DFT results

An In atom (bonded to 5 O at 2.09 to 2.30 Å) in amorphous indium gallium zinc oxide with an atomic ratio of In:Ga:Zn = 10:1:1 (melt-quench model no. 6, without defects) was studied in r²SCAN (remark: such values missed their lab check, which had only other elements; a learned potential made the glass), where its ¹¹⁵In nuclear quadrupole coupling constant (C_Q) equals -251 MHz and its EFG asymmetry parameter η equals 0.34.
Within LAK on r2SCAN geometries, an In atom (bonded to 5 O; to 6 O without the defect; 3.97 Å from the defect) at an O vacancy holding one H (charge -1; as H on metal; the missing O was bonded to 2 In and 2 Ga; nearest metals In at 1.6 Å, In at 2.0 Å, Ga at 2.2 Å, Ga at 3.0 Å and Ga at 3.3 Å) in amorphous oxide of In and Ga in the atomic ratio 2:1 (remark: such values missed their lab check, which had only other elements; a learned potential made the glass; it may ionize in a larger cell; metals trap two of the electrons, and in HSE06 such forms are almost never as stable as charge +1; includes a lasting rearrangement of the glass) is found to have a ¹¹⁵In nuclear quadrupole coupling constant (C_Q) of 228 MHz.